crystal & symmetry & system & functional & DOS within ~0.2 eV of E_F [states/eV per atom] \\
\hline
hexagonal Pt₂Ge (platinum germanide) & P6₃/mmc & keeping the Ni₂Ge lattice & DFT (PBEsol) & 0.404 \\
cubic intermetallic Mo₆PtAg & Pm3̄ & - & SCAN+rVV10 & 0.805 \\